Crystal & Space group & Case & Functional & Remark & Result & experimental value \\
\hline
Cd$_2$MgSe$_2$Te & P3m1 & - & DFT-PBE & doubtful & static k value 11 & - \\
Al$_5$Co$_3$Rh$_2$ & P$\bar{6}$m2 & - & PET-OMat-S (machine-learned potential) & - & enthalpy of formation 0.0 eV atom⁻¹ & - \\
BN (boron nitride) & - & isolated sheet & LAK & - & average in-plane Young's modulus of the sheet 293.5 N/m & - \\
VCuAgO$_3$ & Pnna & - & DFT-r2SCAN & - & magnetic moment per atom 0.2 μ_B/atom & - \\
MgLa$_2$Ge$_3$Si$_3$ & Amm2 & - & SevenNet-0 (machine-learned potential) & doubtful: it relaxed to a cell whose proportions differ from the given one's by over 8%; without LO-TO splitting & highest Γ-point phonon frequency 336 cm^-1 & - \\
AlInO$_3$ & R3m & - & GW (G₀W₀@PBE) & - & theoretical minimum direct band gap 1.781 eV & - \\
Sc5In2N7 & I4/mmm & -0.75% biaxial strain in the (001) plane & DFT-PBEsol & doubtful: the gap is so narrow that the bands may be crossed or inverted & theoretical band gap 0.1 eV & - \\
PtSrSb & P$\bar{6}$m2 & (0001) biaxial strain, ε = +0.75% & PBE+SOC & - & electronic density of states near the Fermi level (within about 0.2 eV) 0.492 states/eV per atom; average band velocity magnitude at E$_F$ 5.878 10⁵ m/s & - \\
L12 NbRu3 & Pm-3m & -2.4% biaxial strain in the (001) plane & DFT-PBEsol & - & lowest zone-centre optic mode frequency (negative when imaginary) 146.1 cm^-1 & - \\
wurtzite gallium monoarsenide & P6$_3$mc & - & DFT (LDA) & - & theoretical minimum direct band gap 0.268 eV & GaAs (zincblende, F-43m): band gap = 1.43 eV \\
Co$_6$Ti$_7$B$_8$ & P6/m & - & DFT-PBE & - & enthalpy of formation -0.8 eV atom⁻¹ & - \\
W$_3$V & Cmmm & (010) biaxial strain, ε = +1.6% & PET-OMAD-S (machine-learned potential) & - & atomic volume 15 Å³/atom & - \\
yttrium manganese oxide Y$_{2}$MnO$_{4}$ & Cmce & - & PBE+U & - & magnetic moment per atom 0.0 μ_B/atom & - \\
BaLiAs & P$\bar{6}$m2 & +2.4% (0001) biaxial strain, out-of-plane dimension fixed & DFT-PBE & - & lowest zone-centre optic mode frequency (negative when imaginary) 67.10 cm^-1 & - \\
ordered Sn$_{0.5}$Ge$_{0.5}$O & P4/nmm & +3% (001) biaxial strain, out-of-plane dimension fixed & SCAN & - & theoretical minimum direct band gap 2.115 eV & - \\
PdSe (palladium monoselenide) & P6$_3$/mmc & - & DFT-PBE & - & electronic density of states near the Fermi level (within about 0.2 eV) 0.465 states/eV per atom; average band velocity magnitude at E$_F$ 4.562 10⁵ m/s; total energy with respect to the P42/m structure 61.31 meV/atom & - \\